Calculated properties

amorphous Ga-Zn oxide (Ga:Zn = 2:1), Zn atom (bonded to 4 O; 3.39 Å from the defect) at an O vacancy holding two H (charge +2; as one H on metal and a hydroxyl; the missing O was bonded to 2 Ga and 1 Zn; nearest metals Zn at 1.7 Å, Ga at 1.8 Å, Ga at 3.1 Å, Ga at 3.3 Å and Ga at 3.3 Å) by LAK on r2SCAN geometries (remark: such values missed their lab check; a learned potential made the glass; includes a lasting rearrangement of the glass) -> ⁶⁷Zn NMR quadrupolar coupling parameter C_Q 28.3 MHz
α-cristobalite SiO2(101) with 4.9 single silanols per nm², band of the bend of OH bonded to In (mixed with the torsion of OH bonded to Si; the lower in wavenumber of 2 such; one mode per cell) at the reacting site after the step In-O-H* + HfCl4 → In-O-HfCl3* + HCl (earlier: InMe3 binds at O-H and loses Me as CH4, then H2O replaces the grafted group's Me with OH, releasing CH4 (twice)), 1.6 nm² cell by GGA-PBEsol (remark: not checked against measurements; another conformer than in r2SCAN+rVV10; the product may have lower forms; rough, from few k-points) -> IR intensity per cell summed over both in-plane directions 72 km/mol
In-Ga-Zn oxide (amorphous, 5:1:3 metal atomic ratio), O atom (bonded to 1 Ga and 3 Zn; 2.64 Å from the defect) at an O vacancy holding one H (charge +1; as H on metal; the missing O was bonded to 2 In and 2 Zn; nearest metals Zn at 1.9 Å, Zn at 2.0 Å, In at 2.2 Å, In at 2.4 Å and Ga at 3.3 Å) by r²SCAN (remark: not checked against measurements; a learned potential made the glass; without the cell's charged background, about 0.2 eV higher per unit of positive charge; with the core hole its sign may differ) -> initial-state O 1s binding energy relative to the average for oxygen in the defect-free film 0.37 eV, change in the atom's initial-state O 1s binding energy on introducing the defect -0.26 eV
β-Si3N4(0001) surface terminated with 6.0 F and 6.0 NH per nm², etch step (*N)2(*NH)SiF + Cl(g) → (*N)2SiClF + *NH• (Cl• breaking the Si-N back bond (to *NH), from the Si side), 1.50 nm² slab cell by HSE06-D3(BJ)//r2SCAN+rVV10 (remark: this method missed its lab check on barriers; a higher saddle may lie on the way; a lower path may exist; any barrier to the etchant's arrival is left out; other bonds change too; semilocal DFT tends to lower or remove radicals' barriers; the saddle covers only a later part of the step; the saddle covers only part of the step; the saddle may be that of another motion) -> activation energy of the reverse reaction 0.50 eV
zinc-blende SiGe in F-43m, Cu on Si's site, an ordered alloy, net spin 1 μB at charge 0 and 0 μB at charge -1 by r²SCAN (remark: the spin is unsure; other motions may carry the capture; the carrier changes its orbital on the way; such barriers missed their lab check, and real ones can be far lower) -> Marcus-theory energy barrier to electron capture, initial charge 0 1.90 eV
gallium(III) nitride, calcium-for-gallium substitution, charge +1, spin 1, about Cs symmetry, nucleus: Ca with 4 N at 2.19 to 2.26 Å, part of the defect, 2.26 Å from the atom with the most spin by r2SCAN on HSE06 geometries -> spin density integrated over the atom's Voronoi cell 0.069 electrons
AlOs in #221, vacancy-mediated iron diffusion, substitutional on the Os site, paired with V_Os by optB86b-vdW on r2SCAN geometries (remark: not checked against measurements) -> impurity–vacancy binding energy (positive if attractive) 0.08 eV
aqueous cleavage of the Ti-N bond of Ti(OH)3-NHTi(OH)3 (a cluster model of the oxidised surface of a nitride of Ti) by acetic acid, microsolvated by 3 extra waters, 1 mol/L etchant, metal binds the entering ligand first by ωB97M-V/SMD//B3LYP-D4 (remark: this method missed its lab check; no saddle was found, so a constrained structure stands in for it; includes the metal's uptake of water; the metal may hold too few waters; forms with a further bridge, which can be much lower, were left out) -> second-step (Ti–N bond scission) transition-state electronic energy relative to the reactants at infinite separation -99.6 kJ/mol
bilayer of GaSe-type Ga2SSe (Se-Ga-Ga-S from the bottom) on GaS midway between AbbA BaaB and AbbA CbbC stacking, atomic planes listed from the bottom, A/B/C for anions, layers strained to share one in-plane unit cell by HSE06-D3(BJ) on r2SCAN+rVV10 geometries (remark: not checked against measurements; sensitive to the layer spacing, which this method didn't relax) -> total energy relative to AbbA BaaB stacking 19.24 meV per unit cell
a-Ga-Zn-O (cation ratio Ga:Zn = 1:5), Zn atom (bonded to 4 O; 3.85 Å from the defect) (the higher in coupling of 2 such) at an O vacancy (charge 0; the missing O was bonded to 4 Zn; nearest metals Zn at 1.3 Å, Zn at 1.7 Å, Zn at 1.8 Å, Zn at 2.9 Å and Zn at 3.5 Å) by HSE06 on r2SCAN geometries (remark: such values missed their lab check; a learned potential made the glass) -> ⁶⁷Zn NMR quadrupolar coupling parameter C_Q 20.0 MHz
4H-silicon carbide, rhenium-for-silicon substitution, 4H polytype, charge +2, spin 1/2, on the quasi-cubic site of Si, about C1 symmetry, nucleus: C with 3 Si at 1.92 to 1.96 Å and 1 Re at 1.95 Å, 1.95 Å from the atom with the most spin by r2SCAN on HSE06 geometries (remark: in a test radical the isotropic part was over 25% off the all-electron value) -> ¹³C Fermi contact term a -11.7 MHz, anisotropic ¹³C HFC A_aniso (A∥ = A_iso + 2A_aniso) 3.51 MHz
silicon, substitutional platinum impurity next to a substitutional selenium impurity, charge 0, spin 1, about C3v symmetry, nucleus: Se with 3 Si at 2.42 Å and 1 Pt at 2.50 Å, part of the defect, 2.5 Å from the atom with the most spin by DD-PBE0 on HSE06 geometries (remark: the ground state is unsure; sensitive to the k-mesh; rough, as it's sensitive to the k-mesh; the isotropic part lacks core polarization) -> A_iso(⁷⁷Se) -25.5 MHz, uniaxial hyperfine parameter (A∥ − A_iso)/2 of selenium-77 -2.31 MHz
reaction IrF* → Ir* + F* on Al/Ir-terminated IrAl(110) precovered with 15.6 Al per nm², slab cell with a surface area of 1.02 nm² by RPBE//rev-vdW-DF2 (remark: this method puts whole depositions too far uphill; the surface itself rearranges) -> reaction energy with each species adsorbed separately -0.76 eV
c-boron nitride, magnesium-for-boron substitution, charge +1, spin 1, about C3v symmetry, nucleus: B with 4 N at 1.53 to 1.57 Å, 1.53 Å from the atom with the most spin, mean of 6 alike by r2SCAN on HSE06 geometries (remark: probably depends on the cell's size) -> nuclear quadrupole coupling constant of ¹¹B -0.33 MHz, spin density integrated over the atom's Voronoi cell -0.001 electrons
aluminum nitride, phosphorus-for-nitrogen substitution, M_tot = 1 μ_B at q = +3, M_tot = 0 μ_B at q = +2 by r²SCAN (remark: the same atoms are lower as another defect; one charge would lose its carrier to a band) -> generalised configuration coordinate offset ΔQ between the +3 and +2 charge states 1.30 amu^½ Å, largest single-atom relaxation between charge states +3 and +2 0.13 Å
non-crystalline In2O3, one H2 molecule, deepest energy well in a single cell, centered 2.63 Å from the closest atom of the undisturbed matrix, with a closest contact of 2.37 Å between H and O by r2SCAN+rVV10 (remark: not checked against measurements; a learned potential made the glass; for the intact gas, which may also react with the glass) -> insertion energy (from the gas phase, negative when bound) -0.09 eV, vibrational zero-point contribution to the solution energy E_sol 0.12 eV
aqueous scission of the tin–oxygen bond in SnF3-OSn(OH)3 (a molecular model for SnO2) by HF in the presence of H3O⁺, route starting with metal binding of the new group, in 1 M pre-associated etchant with 3 extra explicit solvent waters by r2SCAN-D4/SMD//B3LYP-D4 (remark: this method missed its lab check; the change with temperature is unreliable; the metal has fewer neighbors than in many solids, so may react far more easily than its film; the metal may hold too few waters; ωB97M-V's barriers on metals are below measured ones; forms with a further bridge, which can be much lower, were left out) -> log10 k (Eyring, per bond, k in s⁻¹, 80 °C, 1 M preassociated etchant) 3.8
bare (100)-oriented ZrN surface, ordered monolayer of the thiol C12H26S (R-SH → RS* + ½ H2, R = dodecyl), grafting density 3.18 molecules/nm², 1 per simulation cell by rev-vdW-DF2 (remark: this kind of calculation missed its lab check; such changes were mostly too negative) -> change in work function after coating (Δφ) 0.81 eV
cubic Y2O3 in Ia-3, Al on Y's site next to Hf on Y's site, charge -1, on the Y site with 6 O at 2.25 to 2.33 Å and the Y site with 6 O at 2.28 Å, atom: Hf with 6 O at 1.97 to 2.21 Å, part of the defect by r2SCAN ΔSCF (remark: such values missed their lab check, which had only other elements; the frozen core may make Hf's shifts 10 to 20% too large) -> Hf 4f core-level shift with respect to Hf_Y in the +1 charge state -1.08 eV, initial-state term of ΔEB(Hf 4f) (reference: Hf on the Y site, defect charge +1) -1.01 eV, core-hole screening contribution to the Hf 4f binding-energy shift with respect to substitutional Hf_Y with charge +1 -0.07 eV
SiH2I2* → SiH2I* + I* over RuSi(110) in the CsCl structure type, Ru/Si-terminated, carrying 6.2 CO/nm², slab cell with a surface area of 0.97 nm² by RPBE//rev-vdW-DF2 (remark: not checked against measurements; it may split as it lands) -> reaction energy with each species adsorbed separately -0.90 eV
In0.5Ga0.5As(110) (clean surface), Si atom (bonded to 2 N and 2 C) of intact adsorbed SiMe2(NMe2)2, surface concentration Γ = 0.69 nm⁻² by r2SCAN+rVV10 (remark: the alloy is an ordered stand-in) -> shortest Si–N bond length 1.71 Å, d_max(Si–N) 1.82 Å, shortest Si–C bond length 1.86 Å, d_max(Si–C) 1.87 Å, vertical offset Δz from the highest non-H atom of the pre-adsorption surface 3.2 Å
a-In-Zn-O (cation ratio In:Zn = 1:3), O atom (bonded to 4 Zn; 3.51 Å from the defect) at an O vacancy holding one H (charge -1; as H on metal; the missing O was bonded to 1 In and 3 Zn; nearest metals In at 1.5 Å, Zn at 1.8 Å, Zn at 1.9 Å, Zn at 2.2 Å and In at 3.3 Å) by HSE06 on r2SCAN geometries (remark: such values missed their lab check; a learned potential made the glass; it may ionize in a larger cell; metals trap two of the electrons, and in HSE06 such forms are almost never as stable as charge +1) -> ¹⁷O quadrupolar coupling constant C_Q 1.20 MHz
copper diffusion along the coincidence-site-lattice interface between iridium (111) and titanium-terminated TiN(111), surface cell ratio 16:13, misorientation 13.9°, ε1 = 0.8% and ε2 = 0.8% in TiN by r²SCAN (remark: this method missed its lab check; an idealized interface; metastable, as the host can rebuild around the defect) -> relative stability of the Cu_Ir–V_Ir pair (energy above the most stable Cu state there) 1.26 eV
amorphous In-Ga-Zn oxide (In:Ga:Zn = 1:4:1), Ga atom (bonded to 4 O; to 5 O without the defect; 2.57 Å from the defect) at an O vacancy (charge 0; the missing O was bonded to 1 In and 2 Ga; nearest metals Ga at 1.8 Å, In at 1.8 Å, Ga at 2.6 Å, Ga at 3.3 Å and Ga at 3.3 Å) by r²SCAN (remark: such values missed their lab check; a learned potential made the glass; the sign means little, as η is near 1) -> ⁷¹Ga quadrupole coupling constant (C_Q) 13.7 MHz, η (EFG) 0.93
amorphous In-Ga oxide (In:Ga = 1:5), O atom (bonded to 3 Ga; 1.94 Å from the defect) at an O vacancy with one H 4.1 Å away (charge +1; as H on metal; the missing O was bonded to 3 Ga; the metals nearest to the vacant site are Ga at 2.2 Å, Ga at 2.6 Å, Ga at 2.9 Å, Ga at 3.1 Å and Ga at 3.1 Å) by r²SCAN (remark: not checked against measurements; a learned potential made the glass; without the cell's charged background, about 0.2 eV higher per unit of positive charge; with the core hole its sign may differ) -> initial-state O 1s binding energy relative to the average for oxygen in the defect-free film 1.02 eV, change in the atom's initial-state O 1s binding energy on introducing the defect 0.66 eV
titanium aluminide in #123, V_Al–He complex by RPBE on rescaled r2SCAN geometries (remark: not checked against measurements; run without spin, though r2SCAN would give the crystal moments) -> log10 of the vacancy concentration per host atom required to trap 50% of the He at 100 °C -31.9, log10 of the vacancy concentration per host atom required to trap 50% of the He at 400 °C -18.3, log10 of the vacancy concentration per host atom required to trap 50% of the He at 800 °C -11.9
a-In-Ga-O (cation ratio In:Ga = 1:1), O atom (bonded to 3 In and 1 Ga; 3.57 Å from the defect) at an O vacancy (charge 0; the missing O was bonded to 3 In and 1 Ga; nearest metals Ga at 1.6 Å, In at 2.1 Å, In at 2.6 Å, In at 2.6 Å and Ga at 3.6 Å) by r²SCAN (remark: not checked against measurements; a learned potential made the glass; with the core hole its sign may differ) -> initial-state O 1s binding energy relative to the average for oxygen in the defect-free film 0.68 eV, change in the atom's initial-state O 1s binding energy on introducing the defect 0.04 eV
V2N in P-31m, Mn migration by the vacancy mechanism, on V's site, paired with a vacancy of V by PBEsol on r2SCAN geometries -> Mn magnetic moment in the lowest-energy configuration 1.04 Bohr magnetons
substitutional phosphorus on an titanium site in a-TiB2, arithmetic mean over sites by PBEsol on r2SCAN geometries (remark: not checked against measurements; a learned potential made the glass) -> E_sub with μ_P and μ_Ti set to the bulk elements 3.54 eV
FE Hf0.5Zr0.5O2(111) (Pca2_1) between (111)-oriented rhodium plates with no voltage across them, 6 cation planes thick, ordered alloy, fcc Rh strained to fit the film, abrupt single-domain model, polarization counted from cubic fluorite, with 1/2 O added and 1/2 H added for each outermost cation at its top interface, polarized away from the top interface by PBEsol on r2SCAN+rVV10 geometries (remark: not checked against measurements; includes any change in the interface's reconstruction) -> energy change from the stoichiometric interface relative to O2 and H2 at 0 K, uncorrected -2.37 eV per OH added
Ag atom inserted into amorphous LaAlO3, cell average, taking the minimum-energy configuration from each cell by PBEsol on r2SCAN geometries (remark: not checked against measurements; a learned potential made the glass) -> (+/−) CTL above the VBM 2.63 eV
reaction Ru(hfac)2(CO)2* → Ru(hfac)2(CO)* + CO* on Ru(0001) precovered with 3.8 NH per nm², 1.59 nm² cell, hfac: hexafluoroacetylacetonate by r2SCAN+rVV10//rev-vdW-DF2 (remark: the same calculation in rev-vdW-DF2 missed its lab check on clean surfaces' barriers; any barrier to entering the layer is left out; the top lies below the separated reactants or products) -> transition-state energy relative to the gas-phase reactant -3.68 eV